Formula & Case & Method & Remark & ΔE$_B$(Zn 1s, initial state) with respect to the pristine-film Zn average [eV] & Zn 1s binding energy shift in the initial-state approximation, relative to the same atom without the defect [eV] \\
\hline
amorphous InGaZnO4 (cooled at 3 K/ps) & Zn atom (bonded to 3 O and 1 H; to 4 O without the defect; 1.69 Å from the defect) at an O vacancy holding one H (charge +1; as H on metal; the missing O was bonded to 2 Ga and 2 Zn; nearest metals Zn at 1.6 Å, Zn at 2.2 Å, Ga at 2.3 Å, Ga at 2.6 Å and Ga at 3.5 Å) & r2SCAN & not checked against measurements; a learned potential made the glass; without the cell's charged background, about 0.2 eV higher per unit of positive charge; with the core hole its sign may differ & 0.15 & 0.22 \\